Calculated properties

TlNbOF$_{4}$ (space group C2), (100) slab, 4.6 Å slab; HISS; conduction band minimum below the vacuum level: 3.55 eV
Sr2Rh5Zn5 (space group Pmmm), Na substituting for Sr (next to 12 Rh and 6 Zn), 1 in 4; DFT-r2SCAN; electronic density of states near the Fermi level (within about 0.4 eV): 0.589 states/eV per atom